Calculated properties

hydrogen-transfer step NH₃* + Me-amd* → NH₂* + HMe-amd* over Ni(111), HMe-amd: N,N'-dimethylacetamidine, Me-amd: N,N'-dimethylacetamidinate
functional: rev-vdW-DF2
remark: not checked against measurements
reaction energy with each species adsorbed separately: 0.30 eV

bare Ru(0001) surface, reaction RuO4 → RuO3* + O* at a full inhibitor layer of HCOOH (bound by HCOOH → CHO2* + ½ H2; 7.6 per nm²), cell footprint 1.57 nm²
functional: r2SCAN+rVV10
remark: not checked against measurements; other bonds change too
reaction energy from the separated reactants to the adsorbed products: -1.28 eV

beta-Si₃N₄, Si on the N site complexed with the N vacancy, N sites: CN = 3 to Si, d_avg = 1.74 Å, and CN = 3 to Si, d_avg = 1.74 Å, M = 1 μB (q = -1), 0 μB (q = -2)
functional: r2SCAN + one-dimensional multiphonon theory with HSE06 coupling
remark: one charge is never the lowest (negative U); depends on where the coupling is taken; such values missed their lab check badly, and real capture can be far faster
direct multiphonon electron capture cross-section at 300 K, charge state -1: 1e-21 cm²

*SiCl₂N(C(CH₃)(NCH₃))(CH₃) → *Me-amd + *SiCl₂ on NiSi₂(111) (Si-term.), Me-amd: N,N'-dimethylacetamidinate
functional: rev-vdW-DF2
remark: this method missed its lab check
intrinsic activation energy of the surface step, from the adsorbed reactant: 0.79 eV

o-HfO₂ [Pca2₁, no. 29], F at the O position, ground-state structure at each charge state q
functional: DD-r2SCAN
remark: not checked against measurements
lowest eigenvalue of the elastic dipole tensor in charge state -1, with the Fermi level at the VBM (positive for lattice expansion): -1.7 eV
intermediate principal value of the elastic dipole tensor (positive = expansive) for charge state -1, Fermi level at the VBM: 4.1 eV
highest elastic dipole principal value for the defect with charge -1, Fermi level at the top of the valence band (expansion positive): 16.5 eV

NbAs [I41md], free-standing 1.18 nm thick (001) film, 8 atomic layers, unlike faces with the top one Nb-terminated, with 8.3 F atoms/nm² adsorbed in an ordered layer on the top face, 300 K, current along the less conductive in-plane <100> axis
functional: PBEsol on rescaled r2SCAN geometries
remark: not checked against measurements
ballistic conductance per unit width for a Fermi level shift of -0.2 eV: 4.88 G₀/nm
ballistic conductance per unit width for a Fermi level shift of -0.1 eV: 4.20 G₀/nm
ballistic conductance per unit width for a Fermi level shift of +0.1 eV: 3.00 G₀/nm
ballistic conductance per unit width for a Fermi level shift of +0.2 eV: 2.05 G₀/nm

the gas-phase dissociative ionization e⁻ + TeMeCl → TeCl⁺ + CH3 + 2 e⁻
functional: CCSD(T)//ωB97X-D3(BJ)
remark: not checked against measurements
0 K thermochemical threshold energy: 11.06 eV

monoclinic CoGe, r2SCAN-relaxed structure, b < c < a
functional: HSE06 hybrid DFT
ρ0λ from the directionally averaged conductivity in the constant-mean-free-path approximation: 12.2 ×10⁻¹⁶ Ω m²